Computed values

MgSc2HfO (P4/mmm) by vdW-DF-C09 -> DOS within ~0.2 eV of E_F 0.606 states/eV per atom